Q: What does DFT (r2SCAN) give for intermetallic Zr₃Cu₂Tl₂ (No. 139)?
A: The ΔHf is -0.01 eV/atom.